Task: estimate the optB86b-vdW on r2SCAN geometries result for solute Be atoms in WC [P-6m2] (rich limits set by the pure elements or spontaneous vacancies, ignoring other compounds) (remark: the same calculation in r2SCAN missed its lab check; may not be converged with the cell's size; this route is in doubt).
Answer: equilibrium activation energy of diffusion by W vacancies, from its most stable site (W-rich) 12.77 eV and equilibrium activation energy of diffusion by W vacancies, from its most stable site (C-rich) 11.79 eV